When intact adsorbed SiH3(NiPr2) on bare anatase TiO2(101) (coverage 0.86 per nm²) is calculated with r²SCAN on r²SCAN+rVV10 geometries, the adsorbate-induced VL shift vs. the surface before adsorption is -0.65 eV.
We ran r²SCAN on r²SCAN+rVV10 geometries on the adsorbed product of the step O-CrO2Cl* + H2O → O-CrO2(OH)* + HCl (earlier: CrO2Cl2 binds at O-H and loses Cl as HCl) on (101) surface of α-cristobalite SiO2 with a single-silanol density of 4.9 nm⁻² (adsorbed at an areal density of 0.61/nm²) (remark: the product may have lower forms) and found that its adsorbate-induced VL shift vs. the surface before adsorption is 0.19 eV.
When intact adsorbed MgCp2 on hydroxylated (0001) surface of α-Al2O3 with a bridging OH density of 15.3 nm⁻² (adsorbed at an areal density of 0.73/nm²) is calculated with r²SCAN on r²SCAN+rVV10 geometries (remark: partly dissociated, with a bond stretched by over 18%), the adsorbate-induced VL shift vs. the surface before adsorption is 2.07 eV.
We ran r²SCAN on r²SCAN+rVV10 geometries on intact adsorbed iPrOH on ZnO(0001) (wurtzite, hydroxylated, 5.6 bridging OH/nm²) (adsorbed at an areal density of 0.92/nm²) (remark: the slab has an unscreened polarization field; at best metastable, as a reacted form is lower; a bond of the surface opens) and found that its adsorbate-induced VL shift vs. the surface before adsorption is 0.39 eV.
We ran r²SCAN on r²SCAN+rVV10 geometries on the adsorbed product of the step NH2* + H2S → SH* + NH3 on (10-10)-oriented GaN whose outermost Ga atoms each carry one NH2 and whose outermost N atoms each carry one H (adsorbed at an areal density of 1.01/nm²) (remark: the product may have lower forms) and found that its adsorbate-induced VL shift vs. the surface before adsorption is 0.42 eV.
We ran r²SCAN on r²SCAN+rVV10 geometries on the adsorbed product of the step O-Ti(NMe2)3* + H2O → O-Ti(NMe2)2(OH)* + HNMe2 (earlier: Ti(NMe2)4 binds at O-H and loses NMe2 as HNMe2) on amorphous Ta2O5 with 4.7 OH per nm² (coverage 0.79 per nm²) (remark: one small patch, and a learned potential made the glass; the surface is metastable, as it has a lower form; the product may have lower forms) and found that its adsorbate-induced VL shift vs. the surface before adsorption is -0.04 eV.
When the adsorbed product of the step Hf(NMe2)3* → Hf(NMe2)2* + NMe2* (earlier: Hf(NMe2)4 dissociates at its bond to NMe2) on bare Ge(100), with buckled dimers (p(2×2)) (coverage 0.78 per nm²) is calculated with r²SCAN on r²SCAN+rVV10 geometries (remark: the product may have lower forms), the adsorbate-induced VL shift vs. the surface before adsorption is -1.48 eV.
We ran r²SCAN on r²SCAN+rVV10 geometries on intact adsorbed HfCp(NMe2)3 on bare Cu2O(111) (coverage 0.81 per nm²) (remark: another termination may be more stable; the surface is metastable, as it has a lower form; partly dissociated, with a bond stretched by over 18%) and found that its adsorbate-induced VL shift vs. the surface before adsorption is -1.19 eV.
We ran r²SCAN on r²SCAN+rVV10 geometries on the adsorbed product of the step O-H* + TiCl4 → O-TiCl3* + HCl on hydroxylated (0001) surface of hexagonal La2O3 with 10.0 OH groups per nm² (adsorbed at an areal density of 0.83/nm²) (remark: one of several forms of this termination; the surface is metastable, as it has a lower form; the product may have lower forms) and found that its adsorbate-induced VL shift vs. the surface before adsorption is 1.76 eV.
When intact adsorbed benzotriazole on hydroxylated monoclinic ZrO2(-111), with 4.5 bridging OH per nm² (coverage 0.75 per nm²) is calculated with r²SCAN on r²SCAN+rVV10 geometries (remark: at best metastable, as a reacted form is lower; a bond of the surface opens), the adsorbate-induced VL shift vs. the surface before adsorption is -0.49 eV.
We ran r²SCAN on r²SCAN+rVV10 geometries on intact adsorbed HfCp(NMe2)3 on clean m-HfO2(001) (adsorbed at an areal density of 0.95/nm²) (remark: the surface is metastable, as it has a lower form; partly dissociated, with a bond stretched by over 18%; a bond of the surface opens) and found that its adsorbate-induced VL shift vs. the surface before adsorption is -0.70 eV.